First-principles data

r2SCAN run on wurtzite gallium(III) nitride, Al at the Ga position neighboring Mg at the Ga position, charge -1 (remark: such values missed their lab check, which had only other elements) finished: mean initial-state Ga 2p binding energy shift of 2 atoms at 2.7 Å from the defect centre, relative to the pristine crystal = -0.47 eV, initial-state ΔEB(Ga 2p), defective minus perfect crystal, for a single atom 3.5 Å from the defect centre (lower signed value of 2 site types there) = -0.47 eV, initial-state Ga 2p core-level shift (CLS, binding-energy scale) from pristine bulk for one atom in the shell 3.5 Å from the defect center, higher in value of the shell's 2 site classes = -0.27 eV, initial-state ΔEB(Ga 2p), defective minus perfect crystal, for a single atom 4.2 Å from the defect centre (lower signed value of 2 site types there) = -0.46 eV, Ga 2p BE(defective) − BE(pristine), initial state only, 2-atom mean for the higher-valued of 2 kinds of site at 4.2 Å from the defect centre = -0.24 eV
r2SCAN run on beta-gallia (C2/m, #12), Al at the Ga position neighboring Mg at the Ga position, charge -1, on the Ga site with 6 O at 1.94 to 2.08 Å (remark: such values missed their lab check, which had only other elements) finished: initial-state chemical shift of the gallium 2p binding energy for one atom 2.7 Å from the centre of the defect, referenced to the perfect lattice = -0.42 eV, initial-state chemical shift of the gallium 2p binding energy for one atom 2.9 Å from the centre of the defect, referenced to the perfect lattice = -0.49 eV, initial-state chemical shift of the gallium 2p binding energy for one atom 4.0 Å from the centre of the defect, referenced to the perfect lattice = -0.27 eV, initial-state ΔEB(Ga 2p), defective minus perfect crystal, for a single atom 4.5 Å from the defect centre (lower signed value of 2 site types there) = -0.47 eV, initial-state Ga 2p core-level shift (CLS, binding-energy scale) from pristine bulk for one atom in the shell 4.5 Å from the defect center, higher in value of the shell's 2 site classes = -0.24 eV
r2SCAN run on zinc blende gallium(III) phosphide (F-43m, #216), Zn at the Ga position neighboring a P-site vacancy, charge 0 (remark: such values missed their lab check, which had only other elements; one k-point can split like atoms by about 0.3 eV) finished: mean initial-state Ga 2p binding energy shift of 2 atoms at 2.8 Å from the defect centre, relative to the pristine crystal = 0.57 eV, mean initial-state P 2p binding energy shift of 3 atoms at 2.9 Å from the defect centre, relative to the pristine crystal = -0.26 eV, initial-state chemical shift of the gallium 2p binding energy for one atom 3.3 Å from the centre of the defect, referenced to the perfect lattice = 0.78 eV, mean initial-state P 2p binding energy shift of 2 atoms at 3.9 Å from the defect centre, relative to the pristine crystal = 0.08 eV, mean initial-state P 2p binding energy shift of 2 atoms at 4.0 Å from the defect centre, relative to the pristine crystal = -0.04 eV, mean initial-state P 2p binding energy shift of 2 atoms at 4.1 Å from the defect centre, relative to the pristine crystal = 0.22 eV